First-principles data

Calculations on neutral vanadium on the platinum site (site 5 of 5) in Pt$_{14}$TaV (P4/mmm) (32 atoms per supercell, pure elements as reference) with r²SCAN (remark: doubtful) yield a formation enthalpy of -1.62 eV.
Calculations on a neutral Si vacancy in SrAuSi (P3m1) (54-atom cell, from the pure elements) with r²SCAN+D4+SOC (remark: doubtful: it includes the strain energy of another functional's geometry) yield a formation enthalpy of 1.24 eV.
With r²SCAN, we obtain for a neutral missing strontium atom (v$_{Sr}$) (14-fold site) in BiGa$_5$Sr$_5$ (P$\bar{6}$m2) (33 atoms per supercell, pure elements as reference) a formation enthalpy of 0.54 eV.
Calculations on neutral interstitial copper (Cu$_{i}$) in barium metaniobate (C2/m) (27 atoms per supercell, pure elements as reference) with HSE (remark: doubtful: it includes the strain energy of another functional's geometry) yield a formation enthalpy of 2.64 eV.
With GGA-PBEsol, we obtain for a neutral missing arsenic atom (v$_{As}$) (site 2 of 3) in AlAs$_3$Ga$_3$N (Pmm2) (32 atoms per supercell, pure elements as reference) a formation enthalpy of 2.22 eV.
With GGA-PBEsol, we obtain for a neutral Sn vacancy in SnGePbSi5 (Cm) (32-atom cell, from the pure elements) a formation enthalpy of 1.45 eV.
With HSE, we obtain for neutral interstitial hydrogen (H$_{i}$) in SrY$_3$Zn$_4$ (P4/mmm) (32 atoms per supercell, pure elements as reference) (remark: doubtful: it includes the strain energy of another functional's geometry) a formation enthalpy of -0.31 eV.
Calculations on a neutral Se vacancy (site 2 of 3) in La8Ge3Se5 (R-3m) (32-atom cell, from the pure elements) with HSE (remark: doubtful: it includes the strain energy of another functional's geometry) yield a formation enthalpy of 5.16 eV.
Calculations on neutral interstitial carbon (C$_{i}$) in AlPtV$_6$ (Pm$\bar{3}$) (32 atoms per supercell, pure elements as reference) with GGA-PBEsol yield a formation enthalpy of 1.08 eV.
Calculations on a neutral Mg vacancy (next to 1 S and 3 Te) in Mg2STe (R3m) (64-atom cell, from the pure elements) with r²SCAN+D3(BJ) yield a formation enthalpy of 3.81 eV.
With GGA-PBEsol, we obtain for the neutral cesium self-interstitial (Cs$_{i}$) in AtCsMnO$_6$ (P312) (27 atoms per supercell, pure elements as reference) a formation enthalpy of -2.52 eV.
Calculations on a neutral Mo vacancy in TaMoS3Se (P-3m1) (36-atom cell, from the pure elements) with r²SCAN+rVV10 yield a formation enthalpy of 6.04 eV.